* orthorhombic Ta2MoO8 (space group Cmm2, #35): HSE06@PBE computed smallest valence-to-conduction band gap at the same k-point 3.235 eV
* Cu2Cr3VS8 (space group R-3m): HSE12 magnetic moment 0.66 μ_B/atom